| Crystal | Space group | System | Theory | Remark | Result |
|---|---|---|---|---|---|
| hexagonal GeO₂ | - | Cr dopant on a Ge site, Δμ_i = 0 for all elements, relative to the elemental phases | HSE06 | a hybrid suits this metal reservoir poorly; not checked against measurements | ΔH_f (E_F = E_VBM + E_g/2) 0.00 eV; favored charge state for the Fermi level at the gap center 0.00 e; formation energy E_f of the defect with charge +2 for a Fermi level at the top of the valence band -3.04 eV; formation energy E_f of the defect with charge +1 for a Fermi level at the top of the valence band -2.12 eV; formation energy E_f of the defect with charge 0 for a Fermi level at the top of the valence band 0.00 eV; formation energy E_f of the defect with charge -1 for a Fermi level at the top of the valence band 4.72 eV |
| pristine Si(100) in the p(2×2) asymmetric-dimer structure | - | band of the N-C stretch of CH3 bonded to N (mixed with the rock of CH3 bonded to N; N-C stretch of CH2 bonded to C and N; the higher in wavenumber of 2 such; one mode per cell) at the reacting site after the step Hf(NEtMe)4 → Hf(NEtMe)3* + NEtMe*, A_cell = 1.2 nm² | r²SCAN+rVV10 | the product may have lower forms | harmonic normal-mode frequency 1167 1/cm |
| beta-Si3N4 | P63/m | N on Si's site, charge 0, spin 1/2, about C1 symmetry, nucleus: N with 3 N at 1.41 to 1.44 Å, part of the defect and with the most spin | PBEsol on HSE06 geometries | - | a_iso(¹⁴N) 97.1 MHz; nitrogen-14 anisotropic hyperfine parameter (A∥ − a)/2 24.1 MHz; ¹⁴N NQCC -5.82 MHz; net spin within the atom's Voronoi cell 0.385 electrons |
| polar Pca2₁ HfO₂ with cation-site Sc and anion-site F fractions of 3.12% and 1.56% respectively | - | fully relaxed Hf₃₁ScO₆₃F supercell, one special quasi-random structure | r²SCAN+rVV10 | - | Sc effective coordination number 6.9; mean bond length at Sc sites 2.145 angstrom; Hf effective coordination number 6.8; mean bond length at Hf sites 2.131 angstrom; O effective coordination number 3.4; mean bond length at O sites 2.129 angstrom |
| gaseous Co(O)H2 | - | name: dihydridooxocobalt | PBE0-D3(BJ)//ωB97X-D3(BJ) | not checked against measurements; the double hybrid and the other functionals disagree; a species has a lower, rearranged form; the neutral has a lower form | IP_ad (cation rearranges during geometry optimization) 4.30 eV; vertical electron affinity 1.67 eV |
| a-InZnO (In:Zn = 1:3) | - | O atom (neighbours Zn at 1.94 Å (which has 4 O), Zn at 1.99 Å (4 O), Zn at 2.00 Å (4 O), Zn at 2.22 Å (5 O)), no defects, quench #2, broadening = 1 eV, energy calibrated to expt. ZnO peak | r²SCAN with half a core hole | not checked against measurements; a learned potential made the glass | O K-edge absorption intensity at the top of peak 1 of 4 (as a cross section) 1.16 Mb; absolute height of the 2nd of 4 peaks in the oxygen K-edge absorption spectrum 0.90 Mb; O K-edge XAS peak height (absolute cross section, 3rd of 4 peaks) 0.52 Mb; peak absorption cross section σ_peak at the oxygen K edge (4th peak out of 4) 0.57 Mb |
| gas-phase reaction [Li(NMe2)]2 → 2 Li(NMe2) | - | - | a collision-limit estimate on ωB97M(2)//PBE0-D3(BJ) | not checked against measurements | log10 of an upper bound on the high-pressure rate constant in s⁻¹ at 200 °C -6.8; log10 of an upper bound on the high-pressure rate constant in s⁻¹ at 300 °C -2.4; log10 of an upper bound on the high-pressure rate constant in s⁻¹ at 400 °C 0.7 |
| loss of CO from Fe(CO)₃(N₂) to give Fe(CO)₂(N₂) in the gas phase | - | - | ωB97M-V//ωB97X-D3(BJ) | not checked against measurements; a ground state's spin is unsure | dissociation energy at 0 K 1.27 eV |
| bare (110) face of molybdenum | - | reaction Ru(EtCp)2 → C14H17Ru* + H* (by C-H scission; Ru(EtCp)2 = bis(ethylcyclopentadienyl)ruthenium) at a full inhibitor layer of ethanol (bound by EtOH → C2H5O* + ½ H2; 5.9 per nm²), less one molecule per cell,, slab cell with a surface area of 1.54 nm² | r²SCAN+rVV10 | the reference layer relaxed to a lower form | transition-state Bader charge of the reacting Mo atom 0.11 e; transition-state Bader charge of the reacting C atom -0.26 e; transition-state Bader charge of the reacting H atom -0.16 e |
| CH₄ adsorption complex on Si₀.₅Ge₀.₅(100)-(2x1) at an chlorine coverage of one atom per dimer atom | - | adsorbed as the whole molecule, 0.82 per square nanometre | r²SCAN+rVV10 | one random arrangement of the alloy | minimum nonbonded H(ads)···Cl(surf) distance 3.07 angstrom; largest Δd(C-H) on adsorption 0.001 angstrom |
| amorphous 10:1:1 indium-gallium-zinc oxide | - | O atom (bonded to 4 In; 2.65 Å from the defect) at an O vacancy (charge +2; the missing O was bonded to 4 In; nearest metals In at 2.3 Å, In at 2.4 Å, In at 2.4 Å, In at 2.8 Å and In at 3.4 Å) | LAK on r²SCAN geometries | such values missed their lab check; a learned potential made the glass | nuclear quadrupole coupling constant C_Q of ¹⁷O 1.85 MHz |
| (101̄0) surface of AlN with one NH₂ group on each outermost aluminum atom and one hydrogen atom on each outermost nitrogen atom | - | reaction NH2* + H2S → SH* + NH3 (surface group's replacement), lateral cell size 0.93 nm² | r²SCAN+rVV10 | - | vacuum-aligned highest occupied eigenvalue of the initial slab -5.28 eV; E_LUMO of the slab vs. vacuum (before the step) -1.14 eV; top of the slab's occupied states referenced to vacuum after the step once any gaseous product has left -5.62 eV; E_LUMO − E_vac of the slab after reaction, with any gaseous byproduct removed -1.55 eV |